{"formula": "Sr4Sb2O", "sg": "#107", "xc": "r2SCAN+rVV10", "D_calc [g/cc]": 4.78, "energy relative to competing phases [meV/atom]": -78, "cohesive energy [eV/atom]": 4.16}